First-principles data

| Crystal | Space group | Case | Theory | Remark | Result |
|---|---|---|---|---|---|
| Al (110) | I4/mmm | 4.0 Å thick | DFT-PBEsol | - | vertical distance between the film's topmost and bottommost nuclei 2.021 Å |
| Nb7Pt | R-3m | platinum-site palladium, 1 in every 4 substituted | DFT-r2SCAN | - | energy of substitution 1.06 eV |
| TaNb2WS8 | P-6m2 | neutral tantalum vacancy defect, 48 atoms per supercell, pure elements as reference | PET-OMat-S (machine-learned potential) | doubtful: it includes the strain energy of another functional's geometry | formation enthalpy 5.68 eV |
| Y5Ni2Bi | Fmmm | neutral bismuth vacancy defect, 32 atoms per supercell, pure elements as reference | DFT-HSE06 | doubtful: it includes the strain energy of another functional's geometry | formation enthalpy 3.17 eV |